First-principles data

r²SCAN ΔSCF gives an In atom (with a share of the trapped electrons; neighbours O at 2.08, 2.24 and 2.26 Å; nearest metal In at 2.93 Å; 1.35 Å from the defect) at an O vacancy (charge 0; the missing O was bonded to 3 In; nearest metals In at 1.3 Å, In at 2.2 Å, In at 3.0 Å, Zn at 3.3 Å and In at 3.3 Å) in amorphous In-Ga-Zn-O (In:Ga:Zn = 5:1:6) (remark: not checked against measurements; a learned potential made the glass; includes a lasting rearrangement of the glass) a XPS chemical shift ΔE_b of the In 3d level relative to its mean in the defect-free film of -0.34 eV.
LAK ΔSCF on r²SCAN geometries predicts that an In atom (neighbours O at 2.13, 2.14, 2.15, 2.27 and 2.28 Å; H at 1.90 Å; nearest metal Ga at 3.12 Å; 1.9 Å from the defect) at interstitial H (charge -1; as H on metal; nearest metals In at 1.9 Å, Zn at 1.9 Å, Zn at 2.5 Å, In at 3.2 Å and In at 3.3 Å) in amorphous InGaZnO4 (cooled at 3 K/ps) (remark: not checked against measurements; a learned potential made the glass; usually not the lowest form at this charge; includes a lasting rearrangement of the glass; without the cell's charged background, about 0.2 eV higher per unit of positive charge) has a XPS chemical shift ΔE_b of the In 3d level relative to its mean in the defect-free film of -0.38 eV.
r²SCAN ΔSCF predicts that an In atom (neighbours O at 2.07, 2.08, 2.25 and 2.26 Å; H at 1.71 Å; nearest metal Zn at 2.96 Å; 1.71 Å from the defect) at an O vacancy holding two H (charge 0; as two H on metals; the missing O was bonded to 2 In and 2 Zn; nearest metals Zn at 2.1 Å, Zn at 2.2 Å, In at 2.2 Å, In at 2.5 Å and Zn at 3.5 Å) in amorphous In-Ga-Zn oxide (In:Ga:Zn = 1:1:2) (remark: not checked against measurements; a learned potential made the glass) has a XPS chemical shift ΔE_b of the In 3d level relative to its mean in the defect-free film of 0.19 eV.
r²SCAN ΔSCF on HSE06 geometries predicts that an In atom (bonded to 5 O at 2.06 to 2.22 Å; 2.2 Å from the defect's centre; 1.0 Å into the amorphous InGa3Zn2O8 from the interface) at an O vacancy (charge +2; 2.5 Å into the amorphous InGa3Zn2O8 from the interface) in a stack of amorphous HfO2 on amorphous InGa3Zn2O8 (remark: atoms' shifts narrowly missed their lab check; one small model of the interface; includes a wider rearrangement of the stack) has an In 3d core-level shift relative to the same atom in the defect-free structure of 0.80 eV.